| crystal | space group | functional | remark | result |
|---|---|---|---|---|
| Cs2La4Th2Ge5Se7 | P1 | DFT (PBEsol) | - | net magnetic moment μ 0.00 μ_B/atom |
| Au₁₇Ag₉Nd | Imm2 | r2SCAN meta-GGA | 4f moments left out | net magnetic moment μ 0.00 μ_B/atom |
| Al₈GaAu₃ | I4/mmm | r2SCAN meta-GGA | - | cell volume per atom 18.0 Å^3/atom |
| TlAl₃B₄O₁₂ | C2/c | r2SCAN+rVV10 | - | m*_DOS,e 0.75 m_e; hole density-of-states effective mass 9.89 m_e; smallest splitting between the lowest and next conduction bands near the conduction band minimum 0.32 eV; smallest principal value of the conduction-band effective mass tensor 0.65 m_e; electron effective mass in the heaviest direction 1.09 m_e; absolute CBM offset between spin channels 0.00 eV |
| SbO(SO4)F | P21/c | r2SCAN+rVV10 | - | energy separation to the next conduction band at the CBM 1.20 eV; minimum VB1–VB2 splitting over states near the VBM 0.00 eV; minimum eigenvalue of the hole effective-mass tensor 1.89 m_e; hole effective mass in the heaviest direction 44.57 m_e; splitting between the spin-up and spin-down valence band maxima 0.00 eV; vertical energy spacing from the valence band edge to the next band below 0.01 eV |
| ordered ZnGa₂Se₂.₅S₁.₅ | P2₁ | r2SCAN+rVV10 | - | modulus of rigidity 30 GPa; Young's modulus (Y) 75 GPa |
| cubic spinel Rh₂LiO₄ | - | r2SCAN meta-GGA | - | mass density 6.03 g/cm^3; atomization energy per atom 4.63 eV per atom; DOS at E_F 0.554 per eV per atom |
| Mn₁₅CuSe₁₅Br | Cm | HSE06 hybrid DFT | - | maximum local moment m_max 4.40 μ_B; magnetisation μ_0M 0.07 T; lowest energy among non-FM spin configurations, referenced to FM -82 meV per magnetic atom |